Q: What does DFT (LDA) give for a neutral Co vacancy (V_Co) (site 2 of 2) in Co3NiSi8 (#139) (24-site supercell)?
A: The mean outward shift of the defect site's first shell of neighbours is -0.050 Å and the largest shift of a host atom is 0.077 Å.

Q: What does PBE+D3(BJ) give for WMo2S6 (#8)?
A: The lattice constant a is 12.14 Å, the lattice constant b is 3.154 Å, the lattice constant c is 9.437 Å, the density is 6.083 g/cm³, the mean distance to the nearest neighbour is 2.400 Å and the β of the conventional cell is 120.8 °.

Task: estimate the hybrid DFT (HSE06) result for a (110)-oriented slab of CuCl (about 9 Å thick, with bromine in place of the outermost chlorine).
Answer: ionization energy 6.23 eV

Task: estimate the DFT-PBE result for a sheet of Pt2Se3S (remark: doubtful).
Answer: electron affinity 4.51 eV